| formula | space group | functional | distance to the next valence band [eV] |
|---|---|---|---|
| LaBi₂TaO₇ (lanthanum bismuth tantalum oxide) | Imma, No. 74 | r2SCAN meta-GGA | 0.25 |
| Cs₂Ag₂MgBr₆ (cesium silver magnesium bromide) | R3̄m, No. 166 | r2SCAN+rVV10 | 0.00 |
| C₈H₁₈N₂S | P1̄, No. 2 | r2SCAN+rVV10 | 0.01 |
| BaW₂O₁₂P₂ | P2₁/c, No. 14 | r2SCAN meta-GGA | 0.00 |
| Na₄Li₅B₃O₉ | C2/c, No. 15 | r2SCAN meta-GGA | 0.00 |
| ScCsTeSe | R3m, No. 160 | r2SCAN+rVV10 | 0.00 |
| Ba2LaAuO6 | Fm-3m | r2SCAN meta-GGA | 0.00 |
| C₁₈H₃₄N₄O₆ | P1̄, No. 2 | r2SCAN+rVV10 | 0.00 |
| ordered InI₀.₂₅Cl₀.₇₅ | Cmmm, No. 65 | r2SCAN+rVV10 | 0.13 |
| RbSi₃BO₈ | C2, No. 5 | r2SCAN meta-GGA | 0.12 |
| C7H7Cl2NO2S | P-1 | r2SCAN+rVV10 | 0.01 |
| hexagonal lithium zinc antimonide | - | r2SCAN meta-GGA | 0.02 |
| La₂YAgS₅ (lanthanum yttrium silver sulfide) | Cmc2₁, No. 36 | r2SCAN meta-GGA | 0.43 |
| K₃ErCl₆ (potassium erbium chloride) | P2₁/c, No. 14 | r2SCAN+rVV10 | 0.00 |
| Sr₃Ba₃As₄P₂ | P6̄2m, No. 189 | r2SCAN+rVV10 | 0.00 |
| ordered Rb₁.₅K₀.₅S | P4̄m2, No. 115 | r2SCAN+rVV10 | 0.00 |